Computed values

Crystal	Space group	Case	Functional	Remark	Result
Zr₂VAl₃	R3̄m	-	DFT-PBEsol	-	V/N 17.3 Å3/atom
TiSn₅O₁₂	Cmmm	-	DFT-r2SCAN	-	donor level depth EC − ED (hydrogenic model) 21.1 meV; orbit radius of a donor electron in the hydrogenic model 20.6 Å; static relative permittivity εr screening a point charge 16.4
AgC₃O₅N₅	P2₁/c	-	DFT-r2SCAN	-	density 2.73 g/cm3; ΔE vs. competing phases 906 meV per atom; cohesive energy of the solid 4.39 eV/atom
Cd₄ZnS₅	R3m	-	r2SCAN+U, scaled to measurement	-	photoluminescence (PL) emission energy of divalent manganese from r2SCAN with a Hubbard U correction 2.25 eV
Sc₂Co₃Si	P6₃/mmc	non-spin-polarized	r2SCAN+rVV10	-	computed band gap 0.00 eV
Ca₂Au₅Zn₅	Pmmm	neutral Ca-site vacancy (VCa)	DFT-r2SCAN	-	vacancy-induced Δμ_tot 0.00 μB
RhI3	C2/m	-	r2SCAN+rVV10	-	V/N 32.7 Å3/atom
NbNi	R-3m	-	r2SCAN+rVV10	-	V/N 13.9 Å3/atom
Mn3Al2Ge	P4/mmm	-	DFT-r2SCAN	-	compression modulus 92 GPa
ZnMo₈O₁₀(110) surface	I4₁md	-	r2SCAN+rVV10	-	surface formation energy 2.52 J/m²
La3CoSn7	Amm2	(001) surface	DFT-r2SCAN	on the La side of (001), O next to La, H to La and Sn	r2SCAN activation energy for dissociation of adsorbed H₂O 0.54 eV; r²SCAN transition state energy for dissociative chemisorption of H₂O -0.137 eV
Cd₂AuAlSe₄	I4̄2m	-	a fit to the RPA's screening (on r2SCAN's bands)	-	range-separation parameter μ 1.19 Å⁻¹
Y₃IrO	Cmcm	-	r2SCAN+rVV10	-	density 7.85 g/cm3; ΔE vs. competing phases 65 meV per atom; cohesive energy of the solid 6.39 eV/atom; DOS(EF) 0.61 per eV per atom
NaInW₂O₈	P2/c	neutral O-site vacancy (VO)	DFT-r2SCAN	-	vacancy-induced Δμ_tot 0.00 μB
CdIn₂SnO₆	R3	-	DFT-r2SCAN	-	density 7.19 g/cm3; ΔE vs. competing phases 22 meV per atom; cohesive energy of the solid 4.32 eV/atom
Fe₃Al	P6₃/mmc	-	DFT-r2SCAN	-	V/N 12.2 Å3/atom